DFT results

- reaction CH₃CH₂I* → CH₂CH₂I* + H* on Ru(0001) precovered with 0.6 p-cymene per nm², 1.59 nm² cell, cymene: p-cymene: r²SCAN+rVV10//rev-vdW-DF2 (remark: the same calculation in rev-vdW-DF2 missed its lab check on clean surfaces' barriers; the saddle is mainly another motion than the bond's breaking; a reactant or product has no intact minimum; the clean surface's cell may differ in width; the clean surface's value is doubtful; further bonds break past the saddle) energy of the transition state less that on the clean surface, both relative to the gas 0.21 eV